r²SCAN gives the (100) surface of AgBiSF2 (space group Cmcm) (5.7 Å film) a theoretical minimum direct band gap of 2.720 eV.
HSE06 gives the (110) surface plane of tantalum selenide (Ta$_{2}$Se$_{3}$) (space group P2$_{1}$/m) (5.9 Å film) a theoretical minimum direct band gap of 0.366 eV.
HISS gives the (010) surface plane of potassium lithium oxide (KLiO) (space group Cmce) (9.5 Å film) a theoretical minimum direct band gap of 3.514 eV.
GGA-PBEsol predicts that the (11-20) surface of CsLaTe2 (space group R-3m) (11.7 Å film) has a theoretical minimum direct band gap of 1.383 eV.
HSE06 predicts that ordered ZnS$_{0.75}$Te$_{0.25}$ (space group R3m) has a theoretical minimum direct band gap of 1.142 eV.
HSE06 predicts that the (110) surface plane of potassium barium mercury antimonide (KBaHgSb) (space group F$\bar{4}$3m) (14.4 Å film) has a theoretical minimum direct band gap of 1.051 eV.
HISS predicts that the Pb$_{6}$S$_{2}$SeTe$_{3}$(010) surface (space group C2/m) (19.7 Å film) has a theoretical minimum direct band gap of 1.002 eV.
PBEsol+D3(BJ) gives KHSe$_{3}$ (space group P$\bar{1}$) a theoretical minimum direct band gap of 0.886 eV.
r²SCAN predicts that the (100) surface plane of calcium hafnium zirconium nitride (Ca$_{3}$HfZr$_{2}$N$_{6}$) (space group C2/m) (14.1 Å film) has a theoretical minimum direct band gap of 0.916 eV.
HSEsol gives a sheet of InSbGeTe4 (space group R3m) (1 layer) a theoretical minimum direct band gap of 1.114 eV.
HSE06 gives the ordered ZnSn$_{0.5}$Ge$_{0.5}$As$_{2}$(100) surface (space group I$\bar{4}$) (11.5 Å film) a theoretical minimum direct band gap of 1.073 eV.
r2SCAN+D4 gives the Cs$_{2}$Cd$_{2}$OSe$_{2}$(010) surface (space group C2/m) (6.5 Å film) a theoretical minimum direct band gap of 2.070 eV.
optB88-vdW predicts that the (110) surface plane of thallium gold iodide (TlAuI$_{6}$) (space group C2/m) (12.9 Å film) has a theoretical minimum direct band gap of 1.065 eV.
r2SCAN+SOC predicts that the (100) surface plane of cesium lithium antimonide (CsLi$_{2}$Sb) (space group Pmmn) (9.5 Å film) has a theoretical minimum direct band gap of 1.596 eV.
GGA-PBEsol gives the (11-20) surface of RbMoTeO6 (space group P312) (10.7 Å film) a theoretical minimum direct band gap of 2.482 eV.
r²SCAN predicts that the (001) surface plane of calcium vanadium nitride (Ca$_{3}$VN$_{3}$) (space group Cmcm) (10.0 Å film) has a theoretical minimum direct band gap of 0.744 eV.
HSE06 gives the (100) surface of In2STe2 (space group Imm2) (6.5 Å film) a theoretical minimum direct band gap of 2.367 eV.
N12 predicts that the (10-11) surface of Li2CeN2 (space group P-3m1) (5.4 Å film) has a theoretical minimum direct band gap of 1.165 eV.
GGA-PBEsol gives the ordered Hg$_{0.5}$Zn$_{0.5}$S(010) surface (space group Cm) (9.8 Å film) a theoretical minimum direct band gap of 1.226 eV.
HISS predicts that ZnTiO3 (space group Cmc21) has a theoretical minimum direct band gap of 4.910 eV. When ZnTiO3 (R-3) is measured, the band gap is 3.1 eV.
LDA predicts that a (11$\bar{2}$0) slab of potassium copper cobalt hydride (K$_{2}$CuCoH$_{6}$) (about 11 Å thick (on the ordered crystal's own axes), with F for the outermost H) has a theoretical minimum direct band gap of 0.751 eV.
HSE12s gives the CsO$_{4}$Br(001) surface (space group I4$_{1}$/amd) (18.5 Å film) a theoretical minimum direct band gap of 6.288 eV.
GW (G0W0 from r2SCAN) gives a two-dimensional structure of magnesium iodide (MgI$_{2}$) (space group P3m1) (4 layers) a theoretical minimum direct band gap of 6.154 eV.
vdW-DF-C09 predicts that the Rb$_{2}$PdF$_{3}$Br(110) surface (space group Amm2) (5.4 Å film) (remark: doubtful: the cells may differ in a second way, such as a distortion that only some of them made, so their differences needn't come from the stated change) has a theoretical minimum direct band gap of 1.126 eV.